Computed values

DFT-r2SCAN gives IrSnSrO₆ in #163 (T = 300 K) a wavenumber below which vibrational modes carry 50% of the heat current of 56 cm^-1 and a wavenumber below which vibrational modes carry 90% of the heat current of 115 cm^-1.